Calculated properties

compound; symmetry; system; theory; remark; result
zinc-blende GaP; F-43m; Zr on Ga's site, with the pure elements as reservoirs; r2SCAN with HSE06 band edges; not checked against measurements; "defect formation energy at mid-gap 0.64 eV; stable charge state q at midgap EF 1 e"
tetragonal BaO3Ti; -; copper incorporated on the titanium sublattice (Cu_Ti), chemical potentials referenced to the elemental phases; rev-vdW-DF2 with HSE06 band edges; "the perfect host is probably unstable at 0 K; not checked against measurements"; "defect formation energy at mid-gap 8.56 eV; stable charge state q at midgap EF -2 e"
wurtzite AlN; P6_3mc; cerium incorporated on the aluminum sublattice (Ce_Al), chemical potentials referenced to the elemental phases; HSE06; "a hybrid suits this metal reservoir poorly; not checked against measurements"; "defect formation energy at mid-gap 2.08 eV; stable charge state q at midgap EF 0.00 e; ΔEf(q = +1) with the Fermi energy at the VBM -0.44 eV; ΔEf(q = 0) with the Fermi energy at the VBM 2.08 eV"
zinc blende InSb; -; ruthenium at an interstitial site (Ru_i), chemical potentials referenced to the elemental phases; rev-vdW-DF2 with HSE06 band edges; "an unsure finite-size correction; a lower state may be missing; the guest may have taken a host atom's site; not checked against measurements"; "defect formation energy at mid-gap 2.14 eV; stable charge state q at midgap EF 1 e"
monoclinic ZrO2; P21/c; interstitial Ni, with the pure elements as reservoirs; HSE06; "a lower state may be missing; a hybrid suits this metal reservoir poorly; not checked against measurements"; "defect formation energy at mid-gap 0.80 eV; stable charge state q at midgap EF 2 e; ΔEf(q = +3) with the Fermi energy at the VBM -5.00 eV; ΔEf(q = +2) with the Fermi energy at the VBM -4.47 eV; ΔEf(q = +1) with the Fermi energy at the VBM -1.65 eV; ΔEf(q = 0) with the Fermi energy at the VBM 2.79 eV"
zincite (OZn); -; tantalum at an interstitial site (Ta_i), chemical potentials referenced to the elemental phases; r2SCAN with HSE06 band edges; "a lower state may be missing; an unsure finite-size correction; not checked against measurements"; "defect formation energy at mid-gap -1.39 eV; stable charge state q at midgap EF 5 e"
wurtzite InN; P63mc; interstitial Zn, with the pure elements as reservoirs; rev-vdW-DF2 with HSE06 band edges; "an unsure finite-size correction; a lower state may be missing; not checked against measurements"; "defect formation energy at mid-gap 0.51 eV; stable charge state q at midgap EF 2 e"
Si-I; -; carbon on a lattice site (C_Si), chemical potentials referenced to the elemental phases; HSE06; not checked against measurements; "defect formation energy at mid-gap 1.71 eV; stable charge state q at midgap EF 0.00 e; ΔEf(q = 0) with the Fermi energy at the VBM 1.71 eV"